Relaxed structures from a DFT study of WCl6 adsorbed on Si-terminated tetragonal WSi2(112) precovered with 3.2 N(CH3)2 per nm²

They can include metastable forms and reference structures, such as a clean host or a free molecule. Learned potentials proposed many of the starting structures, and made any amorphous part.

A slab (C8Cl6H24N4Si60W25, net moment 1.7 μB), relaxed in rev-vdW-DF2 with the first 48 atoms held:
127
Lattice="12.8777 0 0 -3.2607 9.6582 0 0 0 30" pbc="T T F"
Si 3.079 3.092 6
Si 9.518 3.092 6
Si -0.154 6.311 6
Si 6.285 6.311 6
Si 3.051 9.531 6
Si 9.49 9.531 6
Si 5.51 2.3 6.67
Si 11.949 2.3 6.67
Si 2.276 5.519 6.67
Si 8.715 5.519 6.67
Si -0.957 8.739 6.67
Si 5.482 8.739 6.67
W 1.479 1.485 7.321
W 7.918 1.485 7.321
W 4.685 4.705 7.321
W 11.124 4.705 7.321
W 1.451 7.924 7.321
W 7.89 7.924 7.321
Si 3.887 0.671 7.973
Si 10.326 0.671 7.973
Si 0.654 3.89 7.973
Si 7.093 3.89 7.973
Si 3.86 7.109 7.973
Si 10.299 7.109 7.973
Si 3.085 3.098 8.643
Si 9.524 3.098 8.643
Si -0.148 6.317 8.643
Si 6.29 6.317 8.643
Si 3.057 9.537 8.643
Si 9.496 9.537 8.643
W 5.493 2.283 9.294
W 11.932 2.283 9.294
W 2.26 5.503 9.294
W 8.699 5.503 9.294
W -0.973 8.722 9.294
W 5.465 8.722 9.294
Si 1.462 1.468 9.946
Si 7.901 1.468 9.946
Si 4.668 4.688 9.946
Si 11.107 4.688 9.946
Si 1.435 7.907 9.946
Si 7.874 7.907 9.946
Si 3.893 0.676 10.616
Si 10.332 0.676 10.616
Si 0.66 3.896 10.616
Si 7.099 3.896 10.616
Si 3.866 7.115 10.616
Si 10.304 7.115 10.616
W 9.523 3.095 11.249
W 3.081 3.099 11.262
W -0.154 6.312 11.262
W 6.291 6.31 11.263
W 3.054 9.54 11.26
W 9.494 9.536 11.26
Si 5.501 2.312 11.897
Si 11.941 2.304 11.867
Si 2.269 5.527 11.888
Si 8.711 5.521 11.889
Si -0.943 8.727 11.863
Si 5.48 8.735 11.886
Si 1.465 1.474 12.723
Si 7.897 1.45 12.762
Si 4.672 4.674 12.809
Si 11.103 4.677 12.77
Si 1.427 7.892 12.816
Si 7.87 7.884 12.773
W 10.348 0.68 13.149
W 3.879 7.132 13.138
W 3.895 0.697 13.152
W 0.672 3.905 13.156
W 7.133 3.911 13.162
W 10.322 7.127 13.152
Si 9.497 3.001 13.838
Si 3.054 3.047 13.883
Si -0.191 6.262 13.879
Si 6.274 6.26 13.877
Si 3.031 9.478 13.86
Si 9.439 9.473 13.867
Si 12.115 2.215 14.42
Si -1.025 8.888 14.399
Si 5.724 2.23 14.534
Si 8.951 5.431 14.54
Si 2.432 5.515 14.507
Si 5.647 8.661 14.527
N 9.242 5.088 16.212
N 2.247 5.649 16.224
N 5.473 8.686 16.247
H 9.034 1.112 16.285
N 5.562 2.299 16.261
H 5.646 4.408 16.275
H 2.722 7.704 16.256
H 7.852 3.504 16.37
H -2.051 6.473 16.356
H 1.664 3.647 16.546
H 5.028 6.642 16.535
H 5.311 0.226 16.565
Cl 12.094 2.117 16.695
Cl 8.628 8.51 16.741
Cl -1.053 9.056 16.668
C 2.139 6.969 16.831
C 5.271 3.58 16.894
H 1.084 7.305 16.867
C 8.835 0.283 16.979
H 4.181 3.717 17.03
C 8.556 4.072 16.993
C 1.544 4.64 16.997
C 10.328 5.705 16.959
C 5.162 1.177 17.095
H 0.459 4.857 17.06
C 5.382 7.515 17.103
H 11.068 4.934 17.244
H 4.101 1.25 17.386
H 9.291 3.369 17.427
H 7.888 0.493 17.511
H 6.363 7.274 17.556
H 9.646 0.25 17.723
H 7.999 4.534 17.829
H 5.748 3.637 17.888
H 9.954 6.176 17.883
H 2.517 6.945 17.867
H 4.671 7.7 17.925
H 5.765 1.16 18.022
H 1.942 4.605 18.025
W 0.238 0.184 18.169
Cl 1.744 1.794 18.83
Cl 11.44 0.763 19.621
Cl -2.295 8.208 19.596

A slab (C8Cl6H24N4Si60W25, net moment 1.7 μB), relaxed in rev-vdW-DF2 with the first 48 atoms held:
127
Lattice="12.8777 0 0 -3.2607 9.6582 0 0 0 30" pbc="T T F"
Si 3.079 3.092 6
Si 9.518 3.092 6
Si -0.154 6.311 6
Si 6.285 6.311 6
Si 3.051 9.531 6
Si 9.49 9.531 6
Si 5.51 2.3 6.67
Si 11.949 2.3 6.67
Si 2.276 5.519 6.67
Si 8.715 5.519 6.67
Si -0.957 8.739 6.67
Si 5.482 8.739 6.67
W 1.479 1.485 7.321
W 7.918 1.485 7.321
W 4.685 4.705 7.321
W 11.124 4.705 7.321
W 1.451 7.924 7.321
W 7.89 7.924 7.321
Si 3.887 0.671 7.973
Si 10.326 0.671 7.973
Si 0.654 3.89 7.973
Si 7.093 3.89 7.973
Si 3.86 7.109 7.973
Si 10.299 7.109 7.973
Si 3.085 3.098 8.643
Si 9.524 3.098 8.643
Si -0.148 6.317 8.643
Si 6.29 6.317 8.643
Si 3.057 9.537 8.643
Si 9.496 9.537 8.643
W 5.493 2.283 9.294
W 11.932 2.283 9.294
W 2.26 5.503 9.294
W 8.699 5.503 9.294
W -0.973 8.722 9.294
W 5.465 8.722 9.294
Si 1.462 1.468 9.946
Si 7.901 1.468 9.946
Si 4.668 4.688 9.946
Si 11.107 4.688 9.946
Si 1.435 7.907 9.946
Si 7.874 7.907 9.946
Si 3.893 0.676 10.616
Si 10.332 0.676 10.616
Si 0.66 3.896 10.616
Si 7.099 3.896 10.616
Si 3.866 7.115 10.616
Si 10.304 7.115 10.616
W 9.496 9.534 11.249
W 3.079 3.093 11.262
W 9.524 3.091 11.263
W -0.151 6.317 11.26
W 6.287 6.321 11.26
W 3.053 9.538 11.262
Si 5.503 2.307 11.887
Si 11.944 2.301 11.888
Si 2.29 5.508 11.862
Si 8.714 5.516 11.886
Si -0.965 8.743 11.867
Si 5.473 8.752 11.897
Si 1.437 7.913 12.723
Si 1.458 1.458 12.771
Si 7.905 1.455 12.811
Si 4.66 4.673 12.816
Si 11.103 4.665 12.773
Si 7.87 7.89 12.761
W 7.112 3.913 13.139
W 10.32 7.119 13.148
W 3.905 0.687 13.156
W 10.365 0.692 13.162
W 0.677 3.907 13.152
W 3.867 7.136 13.151
Si 9.468 9.44 13.84
Si 3.041 3.043 13.878
Si 9.507 3.042 13.877
Si -0.206 6.255 13.868
Si 6.264 6.26 13.86
Si 3.026 9.485 13.883
Si 2.209 5.667 14.398
Si -0.793 8.656 14.42
Si -0.701 2.218 14.538
Si 5.658 2.303 14.507
Si 8.882 5.442 14.528
Si 5.697 8.664 14.534
N -0.423 1.878 16.213
N 5.47 2.438 16.223
N 8.712 5.471 16.249
H 8.807 1.184 16.266
H 5.998 4.479 16.263
H 8.975 7.561 16.278
N 5.531 8.731 16.261
H 11.04 0.317 16.366
H 1.185 3.236 16.358
H 4.84 0.45 16.538
H 8.291 3.424 16.545
H 5.341 6.653 16.571
Cl -1.007 5.295 16.738
Cl 2.188 5.831 16.665
Cl -0.817 8.558 16.695
C 5.398 3.758 16.835
C 8.459 0.346 16.888
H 4.352 4.121 16.876
H 7.365 0.448 17.023
C 11.745 0.879 16.993
C 4.738 1.445 16.99
H 3.658 1.686 17.044
C 0.669 2.481 16.963
C 8.812 6.728 16.978
C 8.638 4.302 17.11
C 5.163 7.601 17.098
H 1.393 1.698 17.258
H 12.464 0.168 17.441
H 4.1 7.643 17.388
H 7.878 6.921 17.537
H 9.623 4.073 17.559
H 9.645 6.713 17.698
H 11.186 1.356 17.82
H 8.934 0.424 17.882
H 0.298 2.965 17.881
H 5.777 3.719 17.871
H 7.929 4.481 17.935
H 5.128 1.4 18.021
H 5.766 7.604 18.025
W 0.22 6.628 18.165
Cl 1.729 8.241 18.811
Cl 0.954 4.997 19.594
Cl -1.453 7.205 19.621

A slab (C8Cl6H24N4Si60W25, net moment 1.7 μB), relaxed in rev-vdW-DF2 with the first 48 atoms held:
127
Lattice="12.8777 0 0 -3.2607 9.6582 0 0 0 30" pbc="T T F"
Si 3.079 3.092 6
Si 9.518 3.092 6
Si -0.154 6.311 6
Si 6.285 6.311 6
Si 3.051 9.531 6
Si 9.49 9.531 6
Si 5.51 2.3 6.67
Si 11.949 2.3 6.67
Si 2.276 5.519 6.67
Si 8.715 5.519 6.67
Si -0.957 8.739 6.67
Si 5.482 8.739 6.67
W 1.479 1.485 7.321
W 7.918 1.485 7.321
W 4.685 4.705 7.321
W 11.124 4.705 7.321
W 1.451 7.924 7.321
W 7.89 7.924 7.321
Si 3.887 0.671 7.973
Si 10.326 0.671 7.973
Si 0.654 3.89 7.973
Si 7.093 3.89 7.973
Si 3.86 7.109 7.973
Si 10.299 7.109 7.973
Si 3.085 3.098 8.643
Si 9.524 3.098 8.643
Si -0.148 6.317 8.643
Si 6.29 6.317 8.643
Si 3.057 9.537 8.643
Si 9.496 9.537 8.643
W 5.493 2.283 9.294
W 11.932 2.283 9.294
W 2.26 5.503 9.294
W 8.699 5.503 9.294
W -0.973 8.722 9.294
W 5.465 8.722 9.294
Si 1.462 1.468 9.946
Si 7.901 1.468 9.946
Si 4.668 4.688 9.946
Si 11.107 4.688 9.946
Si 1.435 7.907 9.946
Si 7.874 7.907 9.946
Si 3.893 0.676 10.616
Si 10.332 0.676 10.616
Si 0.66 3.896 10.616
Si 7.099 3.896 10.616
Si 3.866 7.115 10.616
Si 10.304 7.115 10.616
W -0.156 6.316 11.249
W 6.292 6.315 11.249
W 3.08 3.097 11.265
W 9.524 3.097 11.265
W 3.055 9.531 11.257
W 9.49 9.534 11.257
Si 5.495 2.3 11.896
Si 11.958 2.292 11.868
Si 2.269 5.534 11.894
Si 8.712 5.529 11.864
Si -0.945 8.735 11.891
Si 5.473 8.739 11.888
Si 7.899 1.449 12.745
Si 11.115 4.699 12.729
Si 1.456 1.468 12.786
Si 4.665 4.669 12.787
Si 1.418 7.885 12.837
Si 7.867 7.897 12.768
W 0.667 3.918 13.149
W 7.124 3.907 13.142
W 3.9 0.685 13.156
W 10.339 0.69 13.162
W 3.893 7.129 13.152
W 10.324 7.14 13.162
Si 6.274 6.233 13.838
Si 9.425 9.513 13.848
Si 3.064 3.032 13.878
Si 9.473 3.041 13.868
Si -0.186 6.269 13.88
Si 3.034 9.457 13.854
Si 11.891 2.467 14.424
Si 8.873 5.458 14.41
Si 5.839 2.143 14.533
Si 2.471 5.453 14.533
Si 5.702 8.631 14.537
Si -1.014 8.916 14.542
N 5.836 8.419 16.248
N -1.274 9.138 16.237
N 5.868 2.131 16.266
H 5.512 4.207 16.347
N 2.416 5.47 16.266
H 3.641 0.769 16.413
H 4.963 6.496 16.378
H 2.705 7.551 16.354
H 9.826 8 16.373
H 6.089 0.048 16.53
H 9.92 0.678 16.514
H 2.156 3.389 16.512
Cl 11.817 2.48 16.692
Cl 8.693 5.228 16.666
Cl -0.985 5.751 16.806
C 2.865 0.312 17.042
C 5.712 3.364 17.025
C 2.308 6.736 16.977
C 5.538 7.205 16.991
C -2.427 8.663 16.989
C 6.178 0.983 17.103
C 2.145 4.315 17.107
C 6.522 9.402 17.069
H 1.256 6.968 17.23
H 6.471 6.717 17.327
H -3.035 9.524 17.327
H 7.515 9.034 17.39
H 7.207 1.047 17.496
H 2.286 1.12 17.529
H 6.618 3.593 17.611
H 1.165 4.392 17.604
H 4.863 3.269 17.727
H 0.086 9.375 17.841
H 2.916 4.232 17.895
H 2.879 6.699 17.919
H 4.947 7.446 17.891
H -2.111 8.096 17.88
H 5.487 0.93 17.964
H 5.938 9.618 17.979
W 10.648 4.377 18.166
Cl 9.149 2.713 18.697
Cl -0.585 3.777 19.642
Cl 9.863 5.965 19.611

A slab (C8Cl6H24N4Si60W25, net moment 1.7 μB), relaxed in rev-vdW-DF2 with the first 48 atoms held:
127
Lattice="12.8777 0 0 -3.2607 9.6582 0 0 0 30" pbc="T T F"
Si 3.079 3.092 6
Si 9.518 3.092 6
Si -0.154 6.311 6
Si 6.285 6.311 6
Si 3.051 9.531 6
Si 9.49 9.531 6
Si 5.51 2.3 6.67
Si 11.949 2.3 6.67
Si 2.276 5.519 6.67
Si 8.715 5.519 6.67
Si -0.957 8.739 6.67
Si 5.482 8.739 6.67
W 1.479 1.485 7.321
W 7.918 1.485 7.321
W 4.685 4.705 7.321
W 11.124 4.705 7.321
W 1.451 7.924 7.321
W 7.89 7.924 7.321
Si 3.887 0.671 7.973
Si 10.326 0.671 7.973
Si 0.654 3.89 7.973
Si 7.093 3.89 7.973
Si 3.86 7.109 7.973
Si 10.299 7.109 7.973
Si 3.085 3.098 8.643
Si 9.524 3.098 8.643
Si -0.148 6.317 8.643
Si 6.29 6.317 8.643
Si 3.057 9.537 8.643
Si 9.496 9.537 8.643
W 5.493 2.283 9.294
W 11.932 2.283 9.294
W 2.26 5.503 9.294
W 8.699 5.503 9.294
W -0.973 8.722 9.294
W 5.465 8.722 9.294
Si 1.462 1.468 9.946
Si 7.901 1.468 9.946
Si 4.668 4.688 9.946
Si 11.107 4.688 9.946
Si 1.435 7.907 9.946
Si 7.874 7.907 9.946
Si 3.893 0.676 10.616
Si 10.332 0.676 10.616
Si 0.66 3.896 10.616
Si 7.099 3.896 10.616
Si 3.866 7.115 10.616
Si 10.304 7.115 10.616
W -0.156 6.316 11.249
W 6.291 6.316 11.249
W 3.08 3.097 11.264
W 9.524 3.097 11.264
W 3.055 9.531 11.257
W 9.49 9.534 11.257
Si 5.495 2.3 11.896
Si 11.958 2.293 11.869
Si 2.269 5.534 11.894
Si 8.712 5.529 11.864
Si -0.945 8.735 11.891
Si 5.473 8.739 11.888
Si 7.898 1.449 12.745
Si 11.115 4.699 12.728
Si 1.456 1.468 12.785
Si 4.665 4.669 12.787
Si 1.417 7.885 12.838
Si 7.867 7.897 12.768
W 0.667 3.918 13.149
W 7.124 3.907 13.142
W 3.899 0.685 13.156
W 10.339 0.69 13.162
W 3.892 7.129 13.153
W 10.324 7.14 13.162
Si 6.274 6.234 13.839
Si 9.425 9.514 13.848
Si 3.065 3.032 13.877
Si 9.472 3.042 13.867
Si -0.187 6.269 13.88
Si 3.033 9.457 13.855
Si 11.888 2.47 14.424
Si 8.872 5.459 14.409
Si 5.839 2.143 14.533
Si 2.472 5.452 14.534
Si 5.702 8.631 14.537
Si -1.018 8.919 14.541
N 5.834 8.427 16.25
N -1.271 9.137 16.237
N 5.866 2.136 16.266
H 5.473 4.205 16.34
N 2.418 5.457 16.267
H 3.669 0.734 16.414
H 4.985 6.495 16.384
H 2.715 7.538 16.37
H 9.81 8.029 16.375
H 6.134 0.059 16.535
H 9.887 0.699 16.512
H 2.142 3.377 16.499
Cl 11.808 2.488 16.694
Cl 8.692 5.226 16.666
Cl -0.987 5.762 16.805
C 2.891 0.284 17.045
C 5.694 3.37 17.02
C 2.321 6.718 16.989
C 5.552 7.211 16.995
C -2.429 8.677 16.991
C 6.192 0.997 17.108
C 2.133 4.299 17.099
C 6.508 9.421 17.068
H 6.49 6.734 17.332
H 1.272 6.951 17.253
H -3.02 9.546 17.338
H 7.509 9.071 17.385
H 2.333 1.097 17.547
H 7.214 1.087 17.514
H 6.599 3.618 17.599
H 1.151 4.38 17.59
H 4.852 3.262 17.729
H 0.108 9.328 17.831
H 2.898 4.207 17.892
H 2.9 6.67 17.926
H 4.958 7.448 17.895
H -2.118 8.099 17.877
H 5.493 0.928 17.96
H 5.923 9.627 17.98
W 10.647 4.388 18.167
Cl 9.15 2.727 18.715
Cl -0.581 3.794 19.642
Cl 9.864 5.981 19.609

A slab (C8Cl6H24N4Si60W25, net moment 1.2 μB), relaxed in rev-vdW-DF2 with the first 48 atoms held:
127
Lattice="12.8777 0 0 -3.2607 9.6582 0 0 0 30" pbc="T T F"
Si 3.079 3.092 6
Si 9.518 3.092 6
Si -0.154 6.311 6
Si 6.285 6.311 6
Si 3.051 9.531 6
Si 9.49 9.531 6
Si 5.51 2.3 6.67
Si 11.949 2.3 6.67
Si 2.276 5.519 6.67
Si 8.715 5.519 6.67
Si -0.957 8.739 6.67
Si 5.482 8.739 6.67
W 1.479 1.485 7.321
W 7.918 1.485 7.321
W 4.685 4.705 7.321
W 11.124 4.705 7.321
W 1.451 7.924 7.321
W 7.89 7.924 7.321
Si 3.887 0.671 7.973
Si 10.326 0.671 7.973
Si 0.654 3.89 7.973
Si 7.093 3.89 7.973
Si 3.86 7.109 7.973
Si 10.299 7.109 7.973
Si 3.085 3.098 8.643
Si 9.524 3.098 8.643
Si -0.148 6.317 8.643
Si 6.29 6.317 8.643
Si 3.057 9.537 8.643
Si 9.496 9.537 8.643
W 5.493 2.283 9.294
W 11.932 2.283 9.294
W 2.26 5.503 9.294
W 8.699 5.503 9.294
W -0.973 8.722 9.294
W 5.465 8.722 9.294
Si 1.462 1.468 9.946
Si 7.901 1.468 9.946
Si 4.668 4.688 9.946
Si 11.107 4.688 9.946
Si 1.435 7.907 9.946
Si 7.874 7.907 9.946
Si 3.893 0.676 10.616
Si 10.332 0.676 10.616
Si 0.66 3.896 10.616
Si 7.099 3.896 10.616
Si 3.866 7.115 10.616
Si 10.304 7.115 10.616
W 9.495 9.531 11.247
W 3.082 3.091 11.251
W 9.521 3.096 11.268
W -0.152 6.316 11.259
W 6.291 6.318 11.267
W 3.047 9.537 11.256
Si 5.522 2.295 11.886
Si 11.949 2.294 11.88
Si 2.276 5.524 11.858
Si 8.708 5.518 11.895
Si -0.963 8.745 11.863
Si 5.472 8.753 11.892
Si 1.44 1.45 12.789
Si 7.886 1.448 12.842
Si 4.667 4.682 12.767
Si 11.111 4.684 12.771
Si 1.434 7.902 12.75
Si 7.876 7.894 12.776
W 0.676 3.908 13.145
W 3.873 7.127 13.142
W 3.915 0.712 13.17
W 10.353 0.693 13.15
W 7.104 3.908 13.168
W 10.331 7.128 13.161
Si 3.032 3.062 13.83
Si 9.505 3.04 13.87
Si -0.156 6.239 13.905
Si 6.265 6.262 13.876
Si 3.02 9.471 13.88
Si 9.443 9.473 13.858
Si -0.79 8.664 14.328
Si 2.393 5.497 14.404
Si 12.055 2.32 14.517
Si 8.949 5.421 14.542
Si 5.688 8.649 14.522
Si 5.497 2.441 14.552
H 8.14 1.04 16.246
N -0.668 2.05 16.213
N 5.222 2.595 16.252
H 1.229 2.961 16.307
N 8.955 5.482 16.276
H 8.839 7.591 16.275
N 5.515 8.683 16.252
H 10.427 0.952 16.384
H 3.591 1.262 16.357
H 6.658 4.117 16.443
H 8.925 3.401 16.637
H 6.098 6.681 16.58
Cl 1.137 8.228 16.576
Cl 2.662 5.296 16.693
Cl -0.6 5.504 16.753
C 8.075 0.138 16.877
C 0.59 2.295 16.9
C 11.313 1.204 16.975
C 4.214 1.878 17.018
C 9.07 6.765 16.964
H 3.741 9.561 17.03
H 1.128 1.339 17.065
C 5.979 3.525 17.071
C 5.57 7.498 17.094
C 9.132 4.344 17.166
H 11.812 0.255 17.26
H 10.086 6.923 17.371
H 4.564 7.148 17.377
H 3.567 2.597 17.553
H 5.294 4.216 17.596
H 10.164 4.301 17.556
H 4.681 1.213 17.767
H 6.568 2.987 17.837
H 8.356 6.802 17.805
H 8.515 0.368 17.864
H 11.001 1.712 17.907
H 0.416 2.766 17.88
H 8.445 4.419 18.027
H 6.122 7.725 18.026
W 0.957 6.529 18.185
Cl 2.734 7.475 19.338
Cl -0.66 7.62 19.369
Cl 1.004 4.676 19.576

A slab (C8Cl6H24N4Si60W25, net moment 0.5 μB), relaxed in rev-vdW-DF2 with the first 48 atoms held:
127
Lattice="12.8777 0 0 -3.2607 9.6582 0 0 0 30" pbc="T T F"
Si 3.079 3.092 6
Si 9.518 3.092 6
Si -0.154 6.311 6
Si 6.285 6.311 6
Si 3.051 9.531 6
Si 9.49 9.531 6
Si 5.51 2.3 6.67
Si 11.949 2.3 6.67
Si 2.276 5.519 6.67
Si 8.715 5.519 6.67
Si -0.957 8.739 6.67
Si 5.482 8.739 6.67
W 1.479 1.485 7.321
W 7.918 1.485 7.321
W 4.685 4.705 7.321
W 11.124 4.705 7.321
W 1.451 7.924 7.321
W 7.89 7.924 7.321
Si 3.887 0.671 7.973
Si 10.326 0.671 7.973
Si 0.654 3.89 7.973
Si 7.093 3.89 7.973
Si 3.86 7.109 7.973
Si 10.299 7.109 7.973
Si 3.085 3.098 8.643
Si 9.524 3.098 8.643
Si -0.148 6.317 8.643
Si 6.29 6.317 8.643
Si 3.057 9.537 8.643
Si 9.496 9.537 8.643
W 5.493 2.283 9.294
W 11.932 2.283 9.294
W 2.26 5.503 9.294
W 8.699 5.503 9.294
W -0.973 8.722 9.294
W 5.465 8.722 9.294
Si 1.462 1.468 9.946
Si 7.901 1.468 9.946
Si 4.668 4.688 9.946
Si 11.107 4.688 9.946
Si 1.435 7.907 9.946
Si 7.874 7.907 9.946
Si 3.893 0.676 10.616
Si 10.332 0.676 10.616
Si 0.66 3.896 10.616
Si 7.099 3.896 10.616
Si 3.866 7.115 10.616
Si 10.304 7.115 10.616
W -0.15 6.311 11.248
W 3.082 3.095 11.258
W 9.516 3.096 11.27
W 6.285 6.316 11.263
W 3.056 9.531 11.258
W 9.495 9.532 11.252
Si 5.51 2.307 11.872
Si 11.948 2.301 11.882
Si 2.28 5.519 11.872
Si 8.718 5.519 11.887
Si -0.962 8.739 11.881
Si 5.478 8.749 11.892
Si 1.462 1.453 12.794
Si 7.913 1.453 12.796
Si 4.666 4.682 12.765
Si 11.104 4.663 12.802
Si 1.421 7.901 12.757
Si 7.871 7.885 12.79
W 3.91 0.69 13.155
W 10.362 0.694 13.165
W 0.683 3.911 13.157
W 7.119 3.926 13.172
W 3.88 7.142 13.165
W 10.33 7.121 13.156
Si -0.18 6.259 13.84
Si 9.476 9.442 13.848
Si 3.07 3.052 13.866
Si 9.519 3.054 13.891
Si 6.266 6.28 13.865
Si 3.033 9.468 13.873
Si 5.654 2.241 14.339
Si 2.329 5.545 14.346
Si -0.701 2.21 14.528
Si 8.857 5.522 14.539
Si -0.753 8.663 14.529
Si 5.695 8.695 14.542
N -0.384 2.016 16.213
N 8.521 5.62 16.227
N -0.579 8.55 16.245
N 5.431 8.766 16.256
H 11.381 0.233 16.429
H 3.504 0.829 16.411
H 9.177 1.165 16.356
H 0.711 3.813 16.413
H -1.343 6.58 16.439
H 9.337 7.558 16.378
H 7.696 3.689 16.452
H 4.824 6.756 16.489
C 8.635 0.401 16.933
H 1.597 2.338 16.909
C 0.607 2.836 16.904
C 7.665 4.677 16.932
H 6.609 5.019 16.938
C 8.687 6.878 16.947
C 12.061 0.875 17.008
C -0.791 7.332 17.021
C 4.725 7.728 16.992
C 0.098 9.583 17.019
H 7.584 0.738 17.052
H 7.709 7.379 17.087
H 3.642 7.955 17.079
H 0.057 0.268 17.318
H 0.176 6.891 17.331
H 1.09 9.233 17.365
H 2.766 0.187 17.913
H 9.085 0.336 17.938
H 11.542 1.214 17.92
H 0.302 3.005 17.946
H 9.135 6.698 17.938
H -1.365 7.543 17.938
H 8.003 4.57 17.975
H 5.137 7.639 18.012
Cl 10.749 4.221 18.174
Cl 0.391 5.175 20.007
Cl 10.35 6.634 20.4
Cl 11.883 2.239 20.542
W 11.111 4.433 20.491
Cl 8.94 3.695 20.824
Cl -1.403 4.634 22.742

A slab (C8H24N4Si60W24), relaxed in rev-vdW-DF2 with the first 48 atoms held:
120
Lattice="12.8777 0 0 -3.2607 9.6582 0 0 0 30" pbc="T T F"
Si 3.079 3.092 6
Si 9.518 3.092 6
Si -0.154 6.311 6
Si 6.285 6.311 6
Si 3.051 9.531 6
Si 9.49 9.531 6
Si 5.51 2.3 6.67
Si 11.949 2.3 6.67
Si 2.276 5.519 6.67
Si 8.715 5.519 6.67
Si -0.957 8.739 6.67
Si 5.482 8.739 6.67
W 1.479 1.485 7.321
W 7.918 1.485 7.321
W 4.685 4.705 7.321
W 11.124 4.705 7.321
W 1.451 7.924 7.321
W 7.89 7.924 7.321
Si 3.887 0.671 7.973
Si 10.326 0.671 7.973
Si 0.654 3.89 7.973
Si 7.093 3.89 7.973
Si 3.86 7.109 7.973
Si 10.299 7.109 7.973
Si 3.085 3.098 8.643
Si 9.524 3.098 8.643
Si -0.148 6.317 8.643
Si 6.29 6.317 8.643
Si 3.057 9.537 8.643
Si 9.496 9.537 8.643
W 5.493 2.283 9.294
W 11.932 2.283 9.294
W 2.26 5.503 9.294
W 8.699 5.503 9.294
W -0.973 8.722 9.294
W 5.465 8.722 9.294
Si 1.462 1.468 9.946
Si 7.901 1.468 9.946
Si 4.668 4.688 9.946
Si 11.107 4.688 9.946
Si 1.435 7.907 9.946
Si 7.874 7.907 9.946
Si 3.893 0.676 10.616
Si 10.332 0.676 10.616
Si 0.66 3.896 10.616
Si 7.099 3.896 10.616
Si 3.866 7.115 10.616
Si 10.304 7.115 10.616
W 3.08 3.095 11.269
W 9.523 3.092 11.251
W -0.151 6.311 11.258
W 6.29 6.314 11.256
W 3.049 9.536 11.265
W 9.493 9.533 11.258
Si 5.506 2.302 11.887
Si 11.952 2.298 11.876
Si 2.269 5.527 11.891
Si 8.712 5.522 11.876
Si -0.956 8.746 11.875
Si 5.482 8.738 11.879
Si 7.903 1.447 12.781
Si 1.46 1.46 12.77
Si 4.677 4.671 12.779
Si 11.094 4.681 12.761
Si 1.44 7.887 12.787
Si 7.872 7.892 12.798
W 3.915 0.702 13.175
W 10.351 0.691 13.165
W 0.674 3.917 13.162
W 7.125 3.905 13.153
W 3.889 7.13 13.16
W 10.322 7.13 13.155
Si 9.496 3.05 13.844
Si 3.079 3.051 13.872
Si -0.168 6.245 13.875
Si 6.277 6.238 13.859
Si 3.057 9.478 13.87
Si 9.482 9.49 13.867
Si -0.797 8.668 14.347
Si 12.005 2.323 14.354
Si 5.763 2.218 14.526
Si 2.533 5.42 14.522
Si 8.893 5.453 14.508
Si 5.681 8.653 14.517
N 8.999 5.411 16.247
N 5.594 2.26 16.259
N 2.269 5.475 16.252
H 2.53 7.564 16.31
N 5.759 8.608 16.252
H 9.875 0.868 16.367
H 6.107 4.302 16.358
H 9.543 7.443 16.357
H 4.984 0.254 16.476
H 1.855 3.42 16.51
H 8.433 3.39 16.486
H 4.892 6.695 16.457
C 5.568 3.545 16.946
C 2.018 6.768 16.871
H 0.932 7.004 16.89
C 9.588 0.039 17.028
C 4.941 1.208 17.019
C 8.924 4.2 17.046
C 1.619 4.391 16.969
H 0.513 4.499 16.97
C 9.515 6.548 16.993
H 4.53 3.905 17.094
C 5.396 7.461 17.064
H 3.872 1.438 17.208
H 9.935 3.855 17.345
H 10.543 6.36 17.367
H 6.295 7.004 17.527
H 7.228 9.366 17.581
H 8.855 0.417 17.767
H 6.047 3.461 17.938
H 2.384 6.776 17.914
H 8.871 6.758 17.868
H 4.712 7.758 17.88
H 5.441 1.079 17.997
H 1.963 4.373 18.019
H 8.344 4.379 17.969
